First-principles data

[HSE06 hybrid DFT] BaMg2P2 (P-3m1): theoretical Eg = 1.79 eV